- Mn3CuPo4 (Pccm, orthorhombic): r2SCAN meta-GGA ΔH_f -0.23 eV per atom